Calculated properties

SiCl₄* on Co/Si-terminated CoSi(100) bearing 3.2 pre-adsorbed N,N′-dimethylacetamidinate (Me-amd) ligands per nm², 1.56 nm² cell, Me-amd: N,N'-dimethylacetamidinate by RPBE//rev-vdW-DF2 (remark: the same calculation in rev-vdW-DF2 missed its lab check on clean surfaces; the layer has a lower arrangement that the search missed; the clean surface's cell may differ in width; it binds differently on the clean surface) → change in adsorption energy from the clean surface (positive if weaker) -0.28 eV
amorphous SrTiO₃ with one added Ni atom, charge 0 e, most stable site in each amorphous cell, cell-averaged by DFT-r2SCAN (remark: a learned potential made the glass) → Bader charge of Ni 0.20 e, net spin moment 0.0 μB
aqueous cleavage of the Sn-O bond of Sn(CH₃)(OH)₂-OSn(OH)₂CH₃ (a cluster model of a tin-oxo resist) by H₂PO₄⁻, explicit solvation by 3 further H2O, 1 mol dm⁻³ etchant, mechanism in which the metal first coordinates the new ligand by LC-ωPBE-D3(BJ)/SMD//B3LYP-D4 (remark: this method missed its lab check; includes the metal's uptake of water; the metal may hold too few waters; forms with a further bridge, which can be much lower, were left out) → Gibbs energy of the first transition state relative to the separated reactants (Sn-O forms, 25 °C) -8.8 kJ/mol, Gibbs energy of the second intermediate relative to the separated reactants (with the bond whole and a new group other than water on the metal, 25 °C) -44.1 kJ/mol, Gibbs energy of the product complex relative to the separated reactants (25 °C) -23.7 kJ/mol
clean Ru(0001), band of the bend of OH bonded to three Ru (mixed with the antisymmetric Ru-O stretch of OH bonded to three Ru; 2 modes per cell) at the reacting site after the step H2O → OH* + H* (H2O dissociates at a bond to H), A_cell = 1.0 nm² by r2SCAN+rVV10 (remark: not checked against measurements; the product may have lower forms) → infrared intensity (per cell, field normal to the surface) 0.0 km/mol
GaN (gallium nitride), complex of a F-on-N substitution and a Mn-on-Ga substitution, charge +1, spin 5/2, about Cs symmetry, nucleus: Ga with 4 N at 1.90 to 1.97 Å, 3.2 Å from the atom with the most spin, mean of 2 alike by PBEsol on HSE06 geometries → net spin on the atom (in its Voronoi cell) 0.016 electrons
monoclinic ZrO2 [P21/c], F on O's site next to N on O's site, charge -1, spin 1/2, on the O site with 4 Zr at a mean 2.21 Å and the O site with 3 Zr at a mean 2.09 Å, about C1 symmetry, nucleus: F with 3 Zr at 2.18 to 2.31 Å, part of the defect, 2.18 Å from the atom with the most spin by DFT-HSE06 (remark: in a test radical the isotropic part was over 25% off the all-electron value) → principal ¹⁹F hyperfine value (smallest in size) 2.32 MHz, principal ¹⁹F hyperfine value (middle in size) 3.47 MHz, principal ¹⁹F hyperfine value (largest in size) 24.2 MHz, core-polarization part of the isotropic ¹⁹F hyperfine coupling -2.90 MHz
C [Fd-3m], Al on C's site next to S on C's site, charge +1, atom: S with 3 C at 1.70 Å and 1 Al at 2.06 Å, part of the defect by HSE06 ΔSCF on r2SCAN geometries (remark: such values missed their lab check, which had only other elements; one k-point can split like atoms by about 0.3 eV) → core-level S 2p binding-energy shift (relative to S on C's site at charge +2) -2.92 eV
β-gallium oxide, complex of a Li-on-Ga substitution and an O-site vacancy, with the O site 3-coordinated by Ga (⟨d⟩ = 1.91 Å) and the Ga site 6-coordinated by O (⟨d⟩ = 2.00 Å), net spin moment 1 μ_B at q = -1, 0 μ_B at q = -2, q = -2 metastable by HISS (remark: one charge is never the lowest (negative U); this method missed its lab check) → transition level above valence band (-1/-2) 4.28 eV, transition level below conduction band (-1/-2) 1.12 eV
lone Ta ad-atom on Nb(110) by RPBE (remark: the same calculation in r2SCAN+rVV10 missed its lab check on barriers) → hopping diffusion barrier in the easiest direction 0.378 eV
Si(100)-(2×1) saturated with coadsorbed NH₂ and H (one of each per dimer, NH₂ in a same-side arrangement along the row), etch step (*Si)2(*SiH)Si(NH2) + HBr(g) → (*Si)2(*SiH)SiBr + NH3(g) (HBr replacing NH2), 1.18 nm² slab model by r2SCAN+rVV10 (remark: the saddle covers only a later part of the step) → zero-point correction to the activation barrier (from the adsorbed state) -0.04 eV, zero-point correction to the transition-state energy (relative to the separated reactants) 0.16 eV
gaseous Ga(OMe)3, name: trimethoxogallium by binary-encounter-Bethe (BEB) theory on G0W0 levels//ωB97X-D3(BJ) (remark: not checked against measurements) → electron-impact ionization rate coefficient (Maxwellian electrons, kT = 2 eV) 2.8e-16 m³/s, electron-impact ionization rate coefficient (Maxwellian electrons, kT = 3 eV) 2.6e-15 m³/s, electron-impact ionization rate coefficient (Maxwellian electrons, kT = 5 eV) 1.9e-14 m³/s, electron-impact ionization rate coefficient (Maxwellian electrons, kT = 10 eV) 1.1e-13 m³/s
polar orthorhombic Hf₀.₅Zr₀.₅O₂ (space group Pca2_1) with 3.12% of the cations replaced by Ba and 6.25% by Ta, fully relaxed Zr₁₅Hf₁₄Ta₂BaO₆₄ supercell, one special quasi-random structure by r2SCAN+rVV10 → density 8.262 g/cm³, effective polar phonon frequency 297 cm-1
bilayer of GaSe-type Ga2SSe (Se-Ga-Ga-S from the bottom) on PtSe2 midway between AbC AbbA and AbC BccB stacking, stacking listed bottom to top, anions in uppercase, layers strained to a common in-plane lattice constant by optB86b-vdW (remark: not checked against measurements) → electrostatic potential step (vacuum above minus below) -109.8 mV
InGaZnO₄ (amorphous), O atom (bonded to 1 In, 1 Ga and 2 Zn; 2.75 Å from the defect) at an O vacancy with one H 2.1 Å away (charge -1; as H on metal; the missing O was bonded to 1 Ga and 2 Zn; the metals nearest to the vacant site are Zn at 1.4 Å, Ga at 1.6 Å, Zn at 2.8 Å, Zn at 3.4 Å and Zn at 3.6 Å) by LAK on r2SCAN geometries (remark: such values missed their lab check; a learned potential made the glass; metals trap two of the electrons, and in HSE06 such forms are almost never as stable as charge +1) → quadrupole coupling C_Q of ¹⁷O -2.18 MHz
intermediate (IM) formed from B(CH₃)₃ and GeH₂ en route to the insertion product CH₃B(CH₃)GeH₂CH₃ in the gas phase, singlet state, old and new bonds both present by PW6B95-D3(BJ)//ωB97X-D3(BJ) (remark: not checked against measurements) → enthalpy at 298 K relative to the separated reactants -57.8 kJ/mol
Ti substituting for Ni at the Σ7 (321)[-111] symmetric tilt grain boundary in CsCl-type NiAl, substituting on the most open Ni site, one solute atom per 0.92 nm² by DFT-r2SCAN (remark: not checked against measurements) → segregation energy from a substitutional site in bulk NiAl (negative if bound) -1.19 eV
freestanding (101)-oriented tetragonal ZrO₂ (P42/nmc) thin film with a thickness of 6 cation layers, Miller-indexed on a 3.6 × 3.6 × 5.2 Å cell, no adsorbates, 1 Al and 1 F on Zr and O sites respectively per 45 Å² cell in the outermost cation layer by r2SCAN+rVV10 (remark: not checked against measurements) → mean effective coordination number of Al 4.7, mean bond length of Al 1.858 Å, mean Bader charge of Al 2.50 e, mean number of cations bound to F 2, mean bond length of F 2.300 Å, mean Bader charge of F -0.77 e
In₂O₃ (amorphous), nearest metal to an H on metal at an O vacancy holding one H (charge -1; with two electrons trapped on metals) by DFT-r2SCAN (remark: such values missed their lab check, which had only other elements; a learned potential made the glass; most sites may ionize in a larger cell; some sites aren't minima in HSE06; some sites include a lasting rearrangement of the glass; most sites are probably less stable than at charge +1) → size of the quadrupole coupling C_Q of ¹¹⁵In (mean over 9 sites where that is In) 286 MHz, size of the quadrupole coupling C_Q of ¹¹⁵In (lowest of 9 sites where that is In) 139 MHz, size of the quadrupole coupling C_Q of ¹¹⁵In (highest of 9 sites where that is In) 442 MHz, scatter (1σ) of the size of the quadrupole coupling C_Q of ¹¹⁵In (over 9 sites where that is In) 99 MHz, size of the quadrupole coupling C_Q of ¹¹⁵In (mean over the 4 sites where it's bonded to 4 O and 1 H) 309 MHz, size of the quadrupole coupling C_Q of ¹¹⁵In (mean over the 4 sites where it's bonded to 5 O and 1 H) 283 MHz
rutile (titanium dioxide), W-on-Ti substitution, total magnetization (μB): 0 for q = +2, 1 for q = +1 by HISS (remark: depends on the cell's size; the host also self-traps holes; such barriers missed their lab check, and real ones can be far lower) → classical capture barrier from the configuration-coordinate curves (hole capture at charge +1) 1.27 eV
amorphous oxide with a metal composition of In:Ga:Zn = 2:3:1, O atom (bonded to 2 In, 1 Ga and 1 Zn; 3.33 Å from the defect) at an O vacancy holding one H (charge -1; as H on metal; the missing O was bonded to 1 In and 2 Ga; nearest metals In at 1.8 Å, Ga at 1.8 Å, Ga at 2.4 Å, Zn at 2.8 Å and In at 2.9 Å) by LAK on r2SCAN geometries (remark: such values missed their lab check; a learned potential made the glass; metals trap two of the electrons, and in HSE06 such forms are almost never as stable as charge +1) → quadrupole coupling C_Q of ¹⁷O -2.82 MHz
Ni(CH2CHCH2)Cp adsorbed on Si-terminated NiSi2(111) precovered with 7.8 Cl per nm², lateral cell area: 1.15 nm² by rev-vdW-DF2 → net Bader charge on the adsorbate 0.36 e, work function change on adsorption -1.38 eV, highest harmonic wavenumber of the adsorbate 3158 cm-1
rhombohedral lanthanum aluminate [R3̄c, rhombohedral], Mg-on-Al substitution, total magnetization (μB): 3 for q = +2, 2 for q = +1 by DFT-HSE06 (remark: such energies were too low in their lab check) → vertical emission energy if radiative (electron capture at charge +2) 4.06 eV, vertical photoionization energy (hole release from charge +2) 1.41 eV
wurtzite ZnO [P63mc], N on O's site next to S on O's site, charge +2, spin 1/2, about C1 symmetry, nucleus: N with 1 S at 1.67 Å and 3 Zn at 2.05 to 2.09 Å, part of the defect and with the most spin by DFT-HSE06 → isotropic ¹⁴N hyperfine coupling a 16.6 MHz, axial ¹⁴N hyperfine coupling b (A∥ = a + 2b) 22.2 MHz, quadrupole coupling eQVzz/h of ¹⁴N -4.93 MHz, field-gradient asymmetry η 0.28, net spin on the atom (in its Voronoi cell) 0.421 electrons, net s spin on the atom (in its PAW sphere) 0.011 electrons
amorphous SiOₓ with x = 1.75 (modelled as Si40O70), reaction Si-Si + NH3 → Si-NH2 + H-Si of one molecule with one Si-Si bond, at one 2.37 Å bond picked for a low transition state, with the attacked Si bonded to 2 O and 2 Si, and the leaving Si to 3 O and 1 Si at angles of 103°, 112° and 117° to the bond, in the product by r2SCAN+rVV10 (remark: the glass is a bond-switching model; other bonds change too) → distance from the attacked Si to the leaving Si 2.98 Å, distance from the attacked Si to the molecule's N 1.78 Å, distance from the molecule's N to the transferred H 2.35 Å, distance from the leaving Si to the transferred H 1.49 Å
N_O near the a-Al₂O₃/a-InGaZnO₄ interface, d = 1.4 Å from interface 2 into a-Al₂O₃, local coordination 3 × Al by DFT-HSE06 (remark: one site in one model; this method missed its lab check) → vertical level above valence band of amorphous InGaZnO4 (charge 0 to -1) 3.33 eV, relaxation energy after the vertical transition (charge 0 to -1) 1.16 eV, vertical level above valence band of amorphous InGaZnO4 (charge -1 to 0) 0.38 eV, relaxation energy after the vertical transition (charge -1 to 0) 1.79 eV, mass-weighted displacement ΔQ between the charge states (0/-1) 4.6 amu^½ Å
bare Mo(110), C atom (bonded to 3 H and Al) of intact adsorbed AlHMe2, coverage 0.89 per nm² by r2SCAN ΔSCF on r2SCAN+rVV10 geometries (remark: not checked against measurements; partly dissociated, with a bond stretched by over 18%; at best metastable, as a reacted form is lower) → core-level C 1s binding-energy shift (relative to C bonded to 3 H and Al in gaseous AlHMe2, after adding the adsorbate-free surface's work function) -1.56 eV, initial-state part of the C 1s shift (relative to C bonded to 3 H and Al in gaseous AlHMe2, after adding the adsorbate-free surface's work function) 0.47 eV, final-state (screening) part of the C 1s shift (relative to C bonded to 3 H and Al in gaseous AlHMe2, after adding the adsorbate-free surface's work function) -2.03 eV
N₂ adsorbed on Rh(111) already carrying 6.0 Cl adatoms per square nanometre, lateral cell area: 1.01 nm² by optB88-vdW//rev-vdW-DF2 (remark: the same calculation in rev-vdW-DF2 missed its lab check on clean surfaces) → adsorption energy (negative if bound) -0.64 eV, change in adsorption energy from the clean surface (positive if weaker) -0.01 eV
GaN with SiO₂ films on its polar faces, O atom (bonded to 2 Si at 1.56 to 1.66 Å with an angle of 168°; 2.4 Å from the defect's centre; 3.2 Å into the amorphous SiO2 from the interface at the Ga face (0001) of GaN) at an O vacancy (charge +2; 2.5 Å into the amorphous SiO2 from the interface at the Ga face (0001) of GaN) in a stack by r2SCAN ΔSCF on HSE06 geometries (remark: atoms' shifts narrowly missed their lab check; one small model of the interface; a bond of the stack has broken; this charge may be bound only by the small cell) → core-level O 1s binding-energy shift (relative to the mean line inside the amorphous SiO2 without the defect) 2.07 eV
Si on Hf's site near the interface of orthorhombic Hf0.5Zr0.5O2(100) on amorphous SiO2, 0.1 Å into the amorphous SiO2 from interface 1, at a site bonded to 6 O by HISS (remark: one site in one model; includes a wider rearrangement of the stack; not converged with the cell's size; the same calculation in HSE06 missed its lab check) → transition level above valence band of orthorhombic Hf0.5Zr0.5O2 (0/-2) 5.87 eV
initially clean VN(100) with 3.0 nm⁻² of N replaced, each by 3 Cl, reaction N(surface) + 3/2 Cl2(g) → 3 Cl(surface) + 1/2 N2(g), A = 0.67 nm² per surface cell by rev-vdW-DF2//r2SCAN+rVV10 (remark: not checked against measurements; a rebuilt layer, which a real surface needn't reach; its electronic state is in doubt) → mean reaction energy (from zero up to this coverage) -4.06 eV
amorphous phase of La₂O₃, reaction La-O + CH3OH → La-OCH3 + H-O of one molecule with one La-O bond, min. found across such bonds by r2SCAN on r2SCAN+rVV10 geometries (remark: the same calculation in r2SCAN+rVV10 missed its lab check on reaction energies; a learned potential made the glass; the search is unsure in glasses with a metal; may be too high, as the bonds picked for it gave no value; the attacked bond doesn't fully break) → reaction energy (from the free gas and the empty glass, negative if favourable) -0.53 eV
gas-phase dissociation GaMe3(py)⁻ → GaMe2(py) + CH3⁻, py: pyridine by ωB97M-V//ωB97X-D3(BJ) (remark: not checked against measurements) → dissociation energy at 0 K 3.60 eV